When HfTiO4 in I-4m2 (-2.4% biaxial strain in the (001) plane, other dimensions held) is calculated with PBE, the ΔE vs. the undeformed cell is 22.51 meV atom⁻¹ and the mean in-plane stress (negative in compression) is -12.47 GPa.
When HgZnSeTe in R3m ((10-10) in-plane biaxial strain of -1%) is calculated with PBEsol, the ΔE vs. the undeformed cell is 1.308 meV atom⁻¹ and the mean in-plane stress (negative in compression) is -0.728 GPa.
We ran MACE-MPA-0 (machine-learned potential) on NbWCo4 in F-43m (-1.5% uniaxial strain along [110]) and found that its ΔE vs. the undeformed cell is 2.077 meV atom⁻¹ and its applied uniaxial stress (σ > 0 for tension) is -3.605 GPa.
When SnSi2Ge3 in Imm2 (-2% uniaxial strain along [010]) is calculated with GFN1-xTB (tight binding), the ΔE vs. the undeformed cell is 3.026 meV atom⁻¹ and the applied uniaxial stress (σ > 0 for tension) is -2.004 GPa.